First-principles data

We ran r²SCAN on Cu_i–N_O in α-Al2O3 (No. 167) (charge 0, C1 symmetry, atom: the defect's N, with 4 Al and 1 Cu as neighbours) and found that its highest local vibrational mode (LVM) frequency with only this atom allowed to move is 808 cm^-1, its Einstein wavenumber along the intermediate principal axis (all other atoms fixed) is 719 cm^-1 and its ν̃_E (softest axis, all other atoms fixed) is 590 cm^-1. We ran PBEsol on r2SCAN geometries on magnesium diffusing by the vacancy mechanism in TiB2 (No. 191) (on the Ti sublattice, in a pair with one Ti vacancy) (remark: not checked against measurements; activation energies built on it missed their lab check) and found that its migration barrier within the (001) plane is 5.77 eV, its upper-bound activation energy for migration in three dimensions is 8.73 eV and its highest saddle-point energy for solute jumps, relative to the most stable solute–vacancy pair is 2.78 eV.